1. periclase (MgO), pair made of B replacing Mg and B replacing Mg, charge state 0, C2 symmetry: RPBE at r2SCAN's lattice (remark: the structure may be metastable in r2SCAN) defect bond length d_B-O (shortest) 1.502 Å, 2nd shortest d(B–O) at the defect 1.503 Å